Simulation summary

Formula  Space group  Method  Formation energy [eV/atom]
Ba2NbO6Tl  R-3  PBEsol  -2.4